DFT results

- Fr2Tl3InCl6 (No. 38): DFT-PBEsol (remark: doubtful: the cell and its end members may not have kept one structure) energy of mixing from FrTl2Cl3 and FrIn2Cl3 in the I4/mmm structure -2.673 meV/atom